{"compound": "Cu4As", "space_group": "I4/m", "system": "(110) surface plane, 8.2 Å thick film", "method": "GGA-PBEsol", "work function [eV]": 5.05}
{"compound": "HfMoGe", "space_group": "Pnma", "system": "(001) surface plane, 12.4 Å thick film", "method": "BEEF-vdW", "work function [eV]": 4.48}
{"compound": "La2YSc", "space_group": "R3m", "system": "(11-20) surface plane, 7.0 Å thick film", "method": "GGA-PBEsol", "work function [eV]": 2.90}
{"compound": "Pd4AgO8", "space_group": "C2/m", "system": "(110) surface plane, 15.6 Å thick film", "method": "HSE", "work function [eV]": 7.12}
{"compound": "CuSbTe", "space_group": "Pnma", "system": "(001) surface plane, 9.0 Å thick film", "method": "HSE", "remark": "doubtful", "work function [eV]": 4.90}
{"compound": "HfPd5In4", "space_group": "P4/mmm", "system": "(101) surface plane, 9.7 Å thick film", "method": "GGA-PBEsol", "work function [eV]": 4.55}
{"compound": "Mg2NbPd3", "space_group": "P4/mmm", "system": "(110) surface plane, 4.1 Å thick film", "method": "GGA-PBEsol", "work function [eV]": 4.14}
{"compound": "ScTiCu4Al2", "space_group": "I41/amd", "system": "(110) surface plane, 10.7 Å thick film", "method": "GGA-PBEsol", "work function [eV]": 4.21}
{"compound": "ZrMoSi", "space_group": "Pnma", "system": "(100) surface plane, 13.9 Å thick film", "method": "mBEEF", "work function [eV]": 2.97}
{"compound": "TaMoS2Se2", "space_group": "P2/m", "system": "2D form, 3-layer-thick film", "method": "r²SCAN", "remark": "doubtful", "work function [eV]": 6.01}
{"compound": "Co2CuAl3", "space_group": "P4/mmm", "system": "(110) surface plane, 4.0 Å thick film", "method": "HSE", "remark": "doubtful", "work function [eV]": 4.63}
{"compound": "Pd2CuIn", "space_group": "I4/mmm", "system": "(100) surface, 8.1 Å film", "method": "r2SCAN+SOC", "work function [eV]": 4.45}
{"compound": "CaLa2Te3", "system": "slab model of the (10-10) surface, film thickness ~12 Å, {211}-oriented with respect to the parent cubic axes, Lu in place of the outermost La", "method": "HSE", "work function [eV]": 3.69}
{"compound": "AgCu8", "space_group": "R-3", "system": "(10-11) surface plane, 7.6 Å thick film", "method": "SG4", "work function [eV]": 4.28}
{"compound": "AuSb", "space_group": "Fm-3m", "system": "(110) surface plane, 6.0 Å thick film", "method": "BEEF-vdW", "remark": "doubtful", "work function [eV]": 4.71}
{"compound": "Ni2CuAl", "space_group": "I4/mmm", "system": "(100) surface plane, 7.4 Å thick film", "method": "r²SCAN", "work function [eV]": 4.72}
{"compound": "La2Rh2Pd", "space_group": "P4/mbm", "system": "(100) surface, 11.0 Å film", "method": "GGA-PBEsol", "work function [eV]": 3.19}
{"compound": "ordered YTe0.5Se0.5", "space_group": "P63/mmc", "system": "(11-20) surface plane, 10.2 Å thick film", "method": "LDA", "work function [eV]": 3.21}
{"compound": "purple plague (AuAl2)", "system": "slab model of the (311) surface, t ≈ 13 Å, outermost Al atoms replaced with Sn", "method": "HISS+SOC", "work function [eV]": 4.82}
{"compound": "Zr4AuGaN2", "space_group": "P-6m2", "system": "(11-20) surface plane, 6.5 Å thick film", "method": "HSE", "work function [eV]": 3.03}
{"compound": "La2Pd6Al", "space_group": "R-3m", "system": "(0001) surface plane, 11.6 Å thick film", "method": "GGA-PBEsol", "work function [eV]": 4.34}
{"compound": "ScAu3", "space_group": "Pmmn", "system": "(001) surface plane, 10.0 Å thick film", "method": "LDA", "work function [eV]": 4.82}
{"compound": "Fe4Pt5Ni4", "space_group": "I4/m", "system": "(101) surface plane, 3.4 Å thick film", "method": "GGA-PBEsol", "work function [eV]": 4.70}
{"compound": "HfNbSn2S8", "system": "sheet", "method": "SOGGA", "work function [eV]": 5.64}